Simulation summary

Q: What does HISS give for CuGeO3 (P21/c, no. 14)?
A: The largest single-site spin moment (m_max) is 0.795 Bohr magnetons.

Q: What does DFT-r2SCAN give for Sr2UCuAgS5 (Cm, no. 8)?
A: The largest single-site spin moment (m_max) is 2.083 Bohr magnetons.

Task: estimate the HISS result for NpS2(001) surface (P4/nmm, no. 129) (7.5 Å film).
Answer: largest single-site spin moment (m_max) 3.605 Bohr magnetons

Q: What does DFT-r2SCAN give for CaVAs2O8(100) surface (C2/m, no. 12) (12.0 Å film)?
A: The largest single-site spin moment (m_max) is 0.190 Bohr magnetons.

Task: estimate the DFT-r2SCAN result for Cs2NaFeCl6 double perovskite(110) surface (10.9 Å film).
Answer: largest single-site spin moment (m_max) 4.067 Bohr magnetons

Q: What does HSE12 give for FeCo6Pd (P3m1)?
A: The largest single-site spin moment (m_max) is 3.100 Bohr magnetons.

Task: estimate the DFT-PBEsol result for Zr substituting for Y in Ba2YOsO6 (Fm-3m) (1 in 4) (remark: not the ground state; doubtful: differences from other cells or methods may come from unequal k-meshes, smearings or other settings).
Answer: largest single-site spin moment (m_max) 1.091 Bohr magnetons

Task: estimate the MS0 result for RbCrSe2 (R-3m, no. 166).
Answer: largest single-site spin moment (m_max) 3.061 Bohr magnetons

Q: What does EV93 give for ZrVSi2O7 (C2, no. 5)?
A: The largest single-site spin moment (m_max) is 2.574 Bohr magnetons.

Task: estimate the rVV10 result for a sheet of NpO2F2 (R-3m, no. 166) (3 layers).
Answer: largest single-site spin moment (m_max) 0.785 Bohr magnetons

Q: What does DFT-r2SCAN give for vanadium incorporated on the Ta sublattice (site 1 of 3) in 4Ha-TaSe2 (1 in 12)?
A: The largest single-site spin moment (m_max) is 1.742 Bohr magnetons.

Task: estimate the DFT-HSE06 result for orthorhombic GdVO3(001) surface (5.3 Å film) (remark: not the ground state).
Answer: largest single-site spin moment (m_max) 6.951 Bohr magnetons

Task: estimate the HSE12s result for Ta2VO6(11-20) surface (P-31m, no. 162) (5.2 Å film).
Answer: largest single-site spin moment (m_max) 1.897 Bohr magnetons

Q: What does DFT-HSE06 give for Sn4Ge4AsO15 (Imm2, no. 44)?
A: The largest single-site spin moment (m_max) is 0.469 Bohr magnetons.

Task: estimate the EV93 result for CoNiCuSi (F-43m) (remark: doubtful).
Answer: largest single-site spin moment (m_max) 0.329 Bohr magnetons

Q: What does r²SCAN+rVV10 give for Pd_{Ni} in Ca2NiN2 (I4/mmm, no. 139) (1 in 6)?
A: The largest single-site spin moment (m_max) is 1.127 Bohr magnetons.

Q: What does HSE06+D3(BJ) give for HfTiBr6 (P-31m)?
A: The largest single-site spin moment (m_max) is 0.010 Bohr magnetons.

Q: What does DFT-r2SCAN give for a (010) film of Sc7Rh2Se2 (about 14 Å thick (on the ordered crystal's own axes), with Co for the outermost Rh)?
A: The largest single-site spin moment (m_max) is 0.512 Bohr magnetons.

Q: What does DFT-HSE06 give for the (100) surface of SrCrMn2F8 (Cmmm) (10.5 Å film) (remark: not the ground state)?
A: The largest single-site spin moment (m_max) is 4.463 Bohr magnetons.

Task: estimate the DFT-PBEsol result for neutral V_{Yb} in Yb2MnS4 (Fd-3m, no. 227) (28-atom cell).
Answer: largest single-site spin moment (m_max) 3.434 Bohr magnetons

Task: estimate the DFT (LDA) result for Pt_{Al} in Mn2CoAl (F-43m, no. 216) (1 in 8).
Answer: largest single-site spin moment (m_max) 2.919 Bohr magnetons

Q: What does DFT-HSE06 give for RbCrI3(100) surface (C2/m, no. 12) (13.6 Å film)?
A: The largest single-site spin moment (m_max) is 3.832 Bohr magnetons.

Q: What does DFT-PBEsol give for a (010) film of LiFePb2O6 (about 8 Å thick (on the ordered crystal's own axes), with Hf for the outermost Pb)?
A: The largest single-site spin moment (m_max) is 2.700 Bohr magnetons.

Task: estimate the DFT-r2SCAN result for TaRuO4(110) surface (I41md, no. 109) (4.8 Å film).
Answer: largest single-site spin moment (m_max) 0.638 Bohr magnetons